1. Sr₂TeF₂ (I4/mmm, #139), Hᵢ defect, in the growth that favours it most: r2SCAN with HSE06 band edges formation energy (E_F = E_g/2) 2.22 eV